r²SCAN run on Nb3GeC2 (space group P6_3/mmc, No. 194) finished: niobium 4d occupation number per atom = 4.1, centroid of the occupied Nb 4d PDOS (EF = 0) = -3.88 eV, germanium 4s occupation number per atom = 1.4, centroid of the occupied Ge 4s PDOS (EF = 0) = -9.15 eV, germanium 4p occupation number per atom = 2.7, centroid of the occupied Ge 4p PDOS (EF = 0) = -3.67 eV
r²SCAN+U run on V4O7F5 (space group P1) finished: vanadium 3d occupation number per atom = 2.8, vanadium 3d band centre (filled states only, valence band top at zero) = -4.53 eV, oxygen 2p occupation number per atom = 4.6, oxygen 2p band centre (filled states only, valence band top at zero) = -3.62 eV, fluorine 2p occupation number per atom = 5.6, fluorine 2p band centre (filled states only, valence band top at zero) = -4.46 eV
r²SCAN run on Y2Au4AlSi3 (space group P-4m2, No. 115) finished: yttrium 4d occupation number per atom = 2.2, centroid of the occupied Y 4d PDOS (EF = 0) = -2.85 eV, gold 5d occupation number per atom = 9.5, centroid of the occupied Au 5d PDOS (EF = 0) = -6.01 eV, aluminum 3p occupation number per atom = 2.3, centroid of the occupied Al 3p PDOS (EF = 0) = -4.28 eV
r²SCAN run on Ba3Pt4Sn4 (space group Immm, No. 71) finished: barium 5p occupation number per atom = 6.0, centroid of the occupied Ba 5p PDOS (EF = 0) = -13.57 eV, platinum 5d occupation number per atom = 9.2, centroid of the occupied Pt 5d PDOS (EF = 0) = -3.00 eV, tin 5s occupation number per atom = 1.6, centroid of the occupied Sn 5s PDOS (EF = 0) = -7.49 eV
r²SCAN run on Ti3RhGa2 (space group P4/mmm, No. 123) finished: titanium 3d occupation number per atom = 2.9, centroid of the occupied Ti 3d PDOS (EF = 0) = -1.72 eV, rhodium 4d occupation number per atom = 8.2, centroid of the occupied Rh 4d PDOS (EF = 0) = -3.18 eV, gallium 4s occupation number per atom = 1.1, centroid of the occupied Ga 4s PDOS (EF = 0) = -6.88 eV
r²SCAN run on Zr2AlN (space group R-3m, No. 166) finished: zirconium 4d occupation number per atom = 2.8, centroid of the occupied Zr 4d PDOS (EF = 0) = -2.86 eV, aluminum 3p occupation number per atom = 2.2, centroid of the occupied Al 3p PDOS (EF = 0) = -2.66 eV, nitrogen 2p occupation number per atom = 4.0, centroid of the occupied N 2p PDOS (EF = 0) = -5.38 eV
r²SCAN run on Sc2NiIn2Sn4 (space group Cmmm, No. 65) finished: indium 5p occupation number per atom = 2.1, centroid of the occupied In 5p PDOS (EF = 0) = -3.66 eV, tin 5s occupation number per atom = 1.4, centroid of the occupied Sn 5s PDOS (EF = 0) = -7.31 eV, tin 5p occupation number per atom = 2.8, centroid of the occupied Sn 5p PDOS (EF = 0) = -2.97 eV
r²SCAN+rVV10 run on Sc5Sb4Te (space group Immm, No. 71) finished: tellurium 5s occupation number per atom = 1.7, centroid of the occupied Te 5s PDOS (EF = 0) = -12.62 eV, tellurium 5p occupation number per atom = 4.7, centroid of the occupied Te 5p PDOS (EF = 0) = -4.25 eV
r²SCAN run on Ag6ClF7 (space group R3, No. 146) finished: silver 4d occupation number per atom = 9.7, silver 4d band centre (filled states only, valence band top at zero) = -1.82 eV, chlorine 3p occupation number per atom = 5.4, chlorine 3p band centre (filled states only, valence band top at zero) = -4.38 eV, fluorine 2p occupation number per atom = 5.7, fluorine 2p band centre (filled states only, valence band top at zero) = -3.60 eV
r²SCAN+rVV10 run on Rb3Bi2Br9 (space group P2_1/c, No. 14) finished: rubidium 4p occupation number per atom = 6.0, rubidium 4p band centre (filled states only, valence band top at zero) = -9.36 eV, bismuth 6s occupation number per atom = 2.0, bismuth 6s band centre (filled states only, valence band top at zero) = -9.39 eV, bismuth 6p occupation number per atom = 2.0, bromine 4p occupation number per atom = 5.5
r²SCAN run on Mg2Pd5GaSi2 (space group P4/mbm, No. 127) finished: palladium 4d occupation number per atom = 9.4, centroid of the occupied Pd 4d PDOS (EF = 0) = -3.86 eV, gallium 4s occupation number per atom = 1.2, centroid of the occupied Ga 4s PDOS (EF = 0) = -7.19 eV, gallium 4p occupation number per atom = 2.4, centroid of the occupied Ga 4p PDOS (EF = 0) = -3.37 eV
r²SCAN run on Ni7SiAs2P2 (space group I4/mmm, No. 139) finished: nickel 3d occupation number per atom = 8.8, centroid of the occupied Ni 3d PDOS (EF = 0) = -2.56 eV, silicon 3p occupation number per atom = 3.1, centroid of the occupied Si 3p PDOS (EF = 0) = -5.27 eV, arsenic 4s occupation number per atom = 1.8, centroid of the occupied As 4s PDOS (EF = 0) = -11.16 eV
r²SCAN run on Cs2La2Ti3O10 (space group Fmm2, No. 42) finished: cesium 5p occupation number per atom = 5.9, cesium 5p band centre (filled states only, valence band top at zero) = -7.23 eV, lanthanum 5d occupation number per atom = 1.1, lanthanum 5d band centre (filled states only, valence band top at zero) = -2.69 eV, lanthanum 4f occupation number per atom = 0.2, lanthanum 4f band centre (filled states only, valence band top at zero) = -1.65 eV
r²SCAN run on La6Co2Ru (space group C2/m, No. 12) finished: lanthanum 5d occupation number per atom = 2.3, centroid of the occupied La 5d PDOS (EF = 0) = -1.60 eV, lanthanum 4f occupation number per atom = 0.2, centroid of the occupied La 4f PDOS (EF = 0) = -1.45 eV, cobalt 3d occupation number per atom = 8.0, centroid of the occupied Co 3d PDOS (EF = 0) = -1.48 eV
r²SCAN run on Gd3S4 (space group I-43d, No. 220) finished: gadolinium 5d occupation number per atom = 1.9, gadolinium 4f occupation number per atom = 7.1, centroid of the occupied Gd 4f PDOS (EF = 0) = -6.41 eV, sulfur 3p occupation number per atom = 4.6, centroid of the occupied S 3p PDOS (EF = 0) = -4.89 eV
r²SCAN+rVV10 run on AgScP2Se6 (space group P-31c, No. 163) finished: silver 4d occupation number per atom = 9.9, silver 4d band centre (filled states only, valence band top at zero) = -3.03 eV, scandium 3d occupation number per atom = 1.6, scandium 3d band centre (filled states only, valence band top at zero) = -2.52 eV, phosphorus 3p occupation number per atom = 3.0, selenium 4p occupation number per atom = 4.5
r²SCAN run on Hf3TiIn (space group Cmcm, No. 63) finished: indium 5p occupation number per atom = 2.4, centroid of the occupied In 5p PDOS (EF = 0) = -2.56 eV
r²SCAN run on Fe3B (space group Cmcm) finished: iron 3d occupation number per atom = 6.7, centroid of the occupied Fe 3d PDOS (EF = 0) = -2.87 eV, boron 2p occupation number per atom = 2.9, centroid of the occupied B 2p PDOS (EF = 0) = -4.50 eV
r²SCAN run on Cr5Mn (space group C2/m) finished: chromium 3d occupation number per atom = 5.0, centroid of the occupied Cr 3d PDOS (EF = 0) = -2.76 eV, manganese 3d occupation number per atom = 5.6, centroid of the occupied Mn 3d PDOS (EF = 0) = -3.57 eV
r²SCAN run on SrBiO2I (space group Cmcm) finished: iodine 5p occupation number per atom = 5.6, iodine 5p band centre (filled states only, valence band top at zero) = -1.35 eV
r²SCAN+rVV10 run on YAg2Te3 (space group C2/m, No. 12) finished: silver 4d occupation number per atom = 9.8, centroid of the occupied Ag 4d PDOS (EF = 0) = -4.17 eV, yttrium 4d occupation number per atom = 2.0, tellurium 5s occupation number per atom = 1.8, centroid of the occupied Te 5s PDOS (EF = 0) = -10.72 eV, tellurium 5p occupation number per atom = 4.5
r²SCAN run on MnZr2N3 (space group Immm, No. 71) finished: manganese 3d occupation number per atom = 5.5, centroid of the occupied Mn 3d PDOS (EF = 0) = -3.34 eV, zirconium 4d occupation number per atom = 2.3, centroid of the occupied Zr 4d PDOS (EF = 0) = -4.60 eV, nitrogen 2p occupation number per atom = 4.2, centroid of the occupied N 2p PDOS (EF = 0) = -5.21 eV
r²SCAN+U run on LiMn2Fe2(PO4)4 (space group Pm, No. 6) finished: oxygen 2p occupation number per atom = 5.1, oxygen 2p band centre (filled states only, valence band top at zero) = -4.56 eV
r²SCAN run on Au5ZnGa (space group Cmcm) finished: gold 5d occupation number per atom = 9.7, centroid of the occupied Au 5d PDOS (EF = 0) = -4.71 eV, zinc 3d occupation number per atom = 10, centroid of the occupied Zn 3d PDOS (EF = 0) = -7.73 eV, gallium 4s occupation number per atom = 1.4, centroid of the occupied Ga 4s PDOS (EF = 0) = -6.73 eV